Calculated properties

Q: What does rev-vdW-DF2//r2SCAN+rVV10 give for the reaction Ru(tmm)(CO)3 → Ru(tmm)(CO)2* + CO (Ru(tmm)(CO)3 = tricarbonyl(trimethylenemethane)ruthenium) at a full inhibitor layer of 2,2,6,6-tetramethyl-3,5-heptanedione (enol) (bound by Hthd + OH* → C11H19O2* + H2O; 1.4 per nm²) on a-SiO2 slab with 4.1 surface OH per nm² (1.45 nm² surface unit cell) (remark: not checked against measurements; one patch of a glass that a learned potential made; the reference layer relaxed to a lower form; the slab has a lower form)?
A: The reaction energy to the adsorbed products, relative to the separated reactants is 1.47 eV.

Q: What does HISS give for a zinc-for-silicon substitution in sinoite (Si2N2O) (spin state with total moment 3 μB for defect charge +1 and 2 μB for defect charge 0, metastable form of the defect at charge 0) (remark: the spin is unsure; such values missed their lab check)?
A: The spectral width of the emission at T = 0 K (e⁻ capture, initial q = +1) is 0.67 eV.

Q: What does DFT-PBEsol give for the close-packed ledge of type A, with a fourfold microfacet, on (111)-oriented surfaces of Pb in Fm-3m (unreconstructed monatomic step, vicinal (223) surface, terrace width 14.1 Å, Pb atom with coordination number 7 (cutoff 4.18 Å))?
A: The z − z_bulk (z along the outward normal of the vicinal surface) is -0.25 angstrom and the mean bond strain with respect to the bulk crystal is -3.0 %.

Task: estimate the DFT-HSE06 result for a Si dangling bond (backed by three C) with N in place of the Si near the interface of Al2O3 on 4H-SiC(0001) (depth 0.9 Å in the 4H-SiC, Al2O3 on Si-face (0001), interface 1) (remark: one site in one model; shallow levels aren't counted).
Answer: lowest-formation-energy charge state with the Fermi level at the valence band edge of 4H-SiC 1 e and equilibrium charge state at E_F = E_C in 4H-SiC -2 e

Q: What does optB86b-vdW on r2SCAN geometries give for tantalum diffusing by the vacancy mechanism in Ti2N (titanium nitride) in P4_2/mnm (substitutional on the Ti site, paired with a Ti vacancy, chemical potentials limited by the elemental phases or spontaneous vacancy formation, competing compounds neglected) (remark: the same calculation in r2SCAN missed its lab check; diffusion in real samples may be far faster)?
A: The activation energy for diffusion including vacancy formation in the titanium-rich limit is 6.74 eV and the activation energy for diffusion including vacancy formation in the nitrogen-rich limit is 4.57 eV.

Q: What does PBEsol + Landauer transport give for oxygen interstitial at the 40.5° asymmetric Σ23 grain boundary (5 -14 3)/(-5 -13 6) in body-centered cubic molybdenum (stability rank 17 (of 86 sites, from the most stable down) by ML interatomic potential, 0.66 solute atoms per nm² of area) (remark: the same calculation in r2SCAN missed its lab check on pure metals' clean boundaries)?
A: The excess specific resistance relative to the clean boundary is 0.046 fΩ m², the resistance–area product (RA) is 0.938 fΩ m², the mean electron reflection probability for incidence from the (5 -14 3) grain is 54.3 %, the mean electron reflection probability for incidence from the (-5 -13 6) grain is 53.8 % and the area-normalised Landauer conductance, G/A is 0.5768 ×10¹⁵ S/m².

Task: estimate the B3LYP-D4/C-PCM result for the intermediate formed during In–N scission of the InN model cluster In(OH)F(H2O)-NHIn(OH)2(H2O) by aqueous HCl (3 further explicit waters, etchant at 1 mol/L, its parts already together, a path on which the metal first binds the new group; at this point: with the bond whole and a new group other than water on the metal).
Answer: indium–nitrogen separation along the bond to the leaving group 2.179 angstrom, internuclear separation R(In–Cl) of the new bond 2.435 angstrom and angle between the newly formed bond and the leaving-group bond 127 deg

Task: estimate the RPBE ΔSCF on r2SCAN+rVV10 geometries result for a Ga atom (in C2H5Ga; bonded to C, and to O and 2 Ir of the surface) of reacted GaEt3 (split into C2H5Ga (on Ir and O), C2H5 (on O) and C2H5 (on Ir)) on Ir(111)-(2×2) with 0.25 ML of O in fcc sites (surface coverage 0.98 nm⁻²) (remark: not checked against measurements; other products may be lower).
Answer: core-level Ga 2p3/2 binding-energy shift (relative to Ga bonded to 3 C in gaseous GaEt3, after adding the adsorbate-free surface's work function) -1.05 eV

Task: estimate the r2SCAN+rVV10 on rescaled r2SCAN geometries result for F trapped at a vacancy of Al in NiAl in Pm-3m (remark: not checked against measurements; the lone vacancy reconstructs, with one Ni atom moved from its own site to a site of Al).
Answer: log10 of the vacancy concentration per host atom required to trap 50% of the F at 100 °C -27.8, log10 of the vacancy concentration per host atom required to trap 50% of the F at 400 °C -15.6 and log10 of the vacancy concentration per host atom required to trap 50% of the F at 800 °C -9.9

Task: estimate the BEEF-vdW on rescaled rev-vdW-DF2 geometries result for substitutional Cu at a top-layer Al site of the Al-terminated γ-TiAl(110) surface ((hkl) based on the 4-atom cell) (remark: the same calculation in rev-vdW-DF2 missed its lab check on pure metals).
Answer: substitutional formation energy E_form (Cu supplied by solid copper, Al removed to solid aluminum) 0.51 eV and segregation energy ΔE_seg referenced to a like site 5.5 Å beneath the surface (negative values favour this site) -0.22 eV

Task: estimate the transition-state theory on rev-vdW-DF2//r2SCAN+rVV10 result for the reaction [C4H9S]* + Ru(EtCp)2 → EtCp* + [C4H9S]Ru(EtCp) (Ru(EtCp)2 = bis(ethylcyclopentadienyl)ruthenium) at a full inhibitor layer of butanethiol (bound by BuSH + OH* → C4H9S* + H2O; 5.6 per nm²) on Cu2O(100) with 5.6 bridging OH/nm² (model of native copper oxide) (1.43 nm² slab cell, gas phase at 10 Pa) (remark: not checked against measurements; a surface atom is drawn up, over an unknown barrier; an inhibitor lifts off the surface, over an unknown barrier; crowded by its periodic images; from a constrained structure, not a true saddle; the final products' energy is unknown; with estimated vibrations).
Answer: log10 of the net rate per site in s⁻¹ at 150 °C, for this reaction in the absence of competing ones -67.7, log10 of the net rate per site in s⁻¹ at 250 °C, for this reaction in the absence of competing ones -54.9 and log10 of the net rate per site in s⁻¹ at 350 °C, for this reaction in the absence of competing ones -46.1

Task: estimate the DFT-HSE06 result for interstitial H near the interface of monoclinic HfO2(001) on amorphous SiO2 (0.9 Å into the amorphous SiO2 from interface 1, bonded to 1 O at charge +1, bonded to 1 Si at charge -1) (remark: one site in one model; a metastable level; the H stays a proton, with its electrons on the stack's own atoms; this method missed its lab check; includes rebonding).
Answer: VBM-referenced vertical level of monoclinic HfO2, charge 0 to -1 5.90 eV, lattice relaxation energy following the vertical 0 → -1 transition 3.13 eV, VBM-referenced vertical level of monoclinic HfO2, charge -1 to 0 0.36 eV, lattice relaxation energy following the vertical -1 → 0 transition 2.41 eV and mass-weighted structural difference between the equilibrium geometries in charge states 0 and -1 3.9 amu^½ Å

Task: estimate the transition-state theory on CCSD(T)//PBE0-D3(BJ) result for the gas-phase reaction Zn(OMe)2 + HF → ZnF(OMe) + MeOH (remark: not checked against measurements; the saddle lies below the separated products; the reactants first form a complex; the barrier from the reactants' complex may be much higher; at the collision or kT/h limit).
Answer: log10 of the reaction frequency per molecule (s⁻¹) in 100 Pa of co-reactant at 300 °C 6.9

Task: estimate the PBEsol on r2SCAN+rVV10 geometries result for C substituting for N at the 180° domain wall on (21-30) in wurtzite AlN (charge state -1, one defect per 82 Å² of an IDB* kinked every 2½ cells, wall step displacing the kinks, +2% biaxial strain perpendicular to the polarization) (remark: not checked against measurements; uncorrected for its images' field, which can attract the wall).
Answer: activation energy for the domain wall to step through the defect (easier direction) 0.597 eV, domain-wall step barrier through the defect, harder direction 0.599 eV, overall energy barrier for the domain wall to pass the defect, easier direction 0.777 eV and overall barrier to wall passage through the defect, higher-barrier direction 0.787 eV

Task: estimate the a collision-limit estimate on ωB97M-V//PBE0-D3(BJ) result for the gas-phase reaction [Mo(OMe)5]2 → 2 Mo(OMe)5 (remark: not checked against measurements; spin-contaminated; a ground state's spin is unsure).
Answer: log10 of the upper-bound first-order rate constant (s⁻¹) in the high-pressure limit at 200 °C 7.1, log10 of the upper-bound first-order rate constant (s⁻¹) in the high-pressure limit at 300 °C 9.7 and log10 of the upper-bound first-order rate constant (s⁻¹) in the high-pressure limit at 400 °C 11.5

Task: estimate the HSE06-D3(BJ)//r2SCAN+rVV10 result for tetrakis(dimethylamido)hafnium adsorbed on a full inhibitor layer of CF3COOH (bound by CF3COOH + NH2* → C2O2F3* + NH3; 3.4 per nm²) on amorphous Si3N4 with surface densities of 4.3 NH2 and 4.3 NH per nm² (1.16 nm² surface unit cell) (remark: not checked against measurements; one patch of a glass that a learned potential made; the slab has a lower form).
Answer: non-dissociative adsorption energy (negative if bound) -0.59 eV

Q: What does rev-vdW-DF2 give for NH on Se's site in free-standing monolayer InSe?
A: The equilibrium charge state at midgap is 0.00 e.

Task: estimate the B2GP-PLYP-D3(BJ)//ωB97X-D3(BJ) result for dissociative electron capture by RuH yielding Ru⁻ + H in the gas phase (remark: not checked against measurements; an atom's spin-orbit lowering may be too small).
Answer: reaction threshold energy from thermochemistry at 0 K 1.67 eV

Q: What does HSE06 on r2SCAN geometries give for Ge (Fd-3m) doped with 0.781 at.% substitutional Te (3.4×10²⁰ cm⁻³) (periodically doped with neutral impurities, r2SCAN cell parameters from before doping, excluding SOC, CB edge read at the L point) (remark: not checked against measurements; the band is ill-defined, so it's taken as rigid; dopant states pin the Fermi level, so the carrier count is an estimate)?
A: The Fermi level relative to the conduction band minimum is 0.381 eV.

Q: What does HSE06 ΔSCF on r2SCAN+rVV10 geometries give for a surface Zn atom (bonded to 3 O, and to N of the adsorbate; 1.5 Å below the adsorbate-free surface's top heavy atom) beside intact adsorbed ZrCp(NMe2)3 on bare a-InGaZnO4 surface (surface coverage 0.86 nm⁻²) (remark: its lab check passed, but had no case like this; one small patch, and a learned potential made the glass; its calibration, in a metal, may not carry over; at best metastable, as a reacted form is lower)?
A: The E_B(Zn 2p3/2) (adsorbate-free surface E_vac = 0, calibrated to one experimental line) is 1027.25 eV.

Task: estimate the DFT-r2SCAN result for an O atom (bonded to 2 In and 2 Zn; 2.85 Å from the defect) at an O vacancy holding one H (charge -1; as H on metal; the missing O was bonded to 3 In and 1 Zn; nearest metals Ga at 1.7 Å, In at 1.7 Å, In at 2.5 Å, In at 2.9 Å and Zn at 3.2 Å) in amorphous mixed oxide of indium, gallium and zinc in the atomic proportions 4:1:1 (remark: such values missed their lab check; a learned potential made the glass; metals trap two of the electrons, and in HSE06 such forms are almost never as stable as charge +1).
Answer: oxygen-17 quadrupolar coupling C_Q 1.91 MHz and quadrupolar asymmetry parameter η_Q 0.63

Task: estimate the rev-vdW-DF2 result for CHC adlayer/TiSi(210) (Si-terminated, b < c < a) (0.97 nm² surface supercell) (remark: not checked against measurements; the surface itself rearranges; at best metastable in rev-vdW-DF2; lies above a mixture of thinner and denser layers in rev-vdW-DF2).
Answer: E_form per adsorbate (mean, 8.2 nm⁻², reference states CH4(g), H2(g)) 3.37 eV

Q: What does a collision-limit estimate on ωB97M-V//PBE0-D3(BJ) give for the gas-phase reaction SnEtCl3 → SnCl3 + Et (remark: not checked against measurements)?
A: The log10 of the upper-bound first-order rate constant (s⁻¹) in the high-pressure limit at 200 °C is -10.4, the log10 of the upper-bound first-order rate constant (s⁻¹) in the high-pressure limit at 300 °C is -5.1 and the log10 of the upper-bound first-order rate constant (s⁻¹) in the high-pressure limit at 400 °C is -1.5.

Q: What does transition-state theory on r2SCAN+rVV10 give for H2O adsorbed on a full inhibitor layer of HCOOH (bound by HCOOH → CHO2* + ½ H2; 7.6 per nm²) on bare ruthenium(0001) (1.57 nm² surface unit cell) (remark: this method missed its lab check on layers' densities and losses)?
A: The E_a(molecular desorption, 250 °C) in the Arrhenius rate law is 0.98 eV, the log10 of the pre-exponential factor for molecular desorption in s⁻¹ at 250 °C is 17.4, the common logarithm of k_des in s⁻¹ for the molecularly adsorbed species leaving intact at 150 °C is 5.7, the common logarithm of k_des in s⁻¹ for the molecularly adsorbed species leaving intact at 250 °C is 7.9, the common logarithm of k_des in s⁻¹ for the molecularly adsorbed species leaving intact at 350 °C is 9.4 and the common logarithm of k_des in s⁻¹ for the molecularly adsorbed species leaving intact at 450 °C is 10.5.

Q: What does r2SCAN+rVV10 give for an isolated ZnO(10-10) slab of 6 cation planes built from the P6_3mc wurtzite phase (relaxed in-plane lattice parameters, as-cut surface areas, clean surfaces) (remark: not checked against measurements)?
A: The mean interplanar spacing of cation planes 1 and 2 over both film surfaces, indexed from each surface inwards is 2.668 angstrom, the mean interplanar spacing of cation planes 2 and 3 over both film surfaces, indexed from each surface inwards is 2.748 angstrom and the mean interplanar spacing of cation planes 3 and 4 over both film surfaces, indexed from each surface inwards is 2.758 angstrom.

Task: estimate the r2SCAN with HSE06 band edges result for a cerium-for-zirconium substitution in monoclinic ZrO2 (remark: less sure for a partly filled d or f shell; the host's gap may be too narrow; not checked against measurements).
Answer: (1-/0) acceptor level above the valence band 3.77 eV and (1-/0) acceptor level below the conduction band 1.44 eV

Task: estimate the DFT-r2SCAN result for the aluminum–nitrogen complex (Al_Hf–N_O) in HfO2 (hafnium oxide) in Pca2_1 (lowest-energy configuration for each charge state) (remark: not checked against measurements).
Answer: charge-state -1 relaxation volume, Fermi level pinned to the valence band edge -0.8 Å^3 and relaxation volume of the defect with charge -1, electron chemical potential at the CBM -2.5 Å^3

Q: What does ωB97M-V/SMD//B3LYP-D4 with 12 explicit outer waters give for aqueous [Sn(C6H4O2)(OH)2]²⁻ (seesaw, singlet, ligand bound by 2 phenolic O; ligand, in any protonation state: catecholate)?
A: The total outer-water charge (IAO) is -0.69 e.

Task: estimate the RPBE//rev-vdW-DF2 result for the reaction Mo(HN(CH3)2)N* → MoN* + HN(CH3)2* on Mo/N-terminated β-Mo2N(001) (remark: the program warned about an electronic state).
Answer: intrinsic activation energy of the surface step, from the adsorbed reactant 1.07 eV

Task: estimate the HSE06 on r2SCAN geometries result for an O atom (bonded to 2 In and 1 Ga at 1.87 to 2.17 Å) (the higher in coupling of 2 such) in amorphous mixed oxide of indium, gallium and zinc in the atomic proportions 2:1:1 (pristine, quenched model 7) (remark: such values missed their lab check; a learned potential made the glass).
Answer: oxygen-17 quadrupolar coupling C_Q 5.36 MHz

Q: What does ωB97M-V/C-PCM//B3LYP-D4 give for HF2⁻-induced Si–Si cleavage of SiH2(OH)-SiH3 in water (cluster model for Si) (plus 3 explicit H2O, etchant conc. 1 M, proceeding associatively) (remark: this method missed its lab check; the change with temperature is unreliable)?
A: The decadic logarithm of the Eyring–Polanyi rate per bond in s⁻¹ at 80 °C with etchant at 1 mol dm⁻³ is 2.7.

Task: estimate the r2SCAN-D4//ωB97X-D3(BJ) result for the gas-phase ligand exchange BCl3 + Al(N(CH3)2)3 → BCl2N(CH3)2 + Al(N(CH3)2)2Cl (remark: not checked against measurements).
Answer: TS enthalpy at 298 K relative to separated reactants (singlet pathway, step 2 of 2) -167.7 kJ mol⁻¹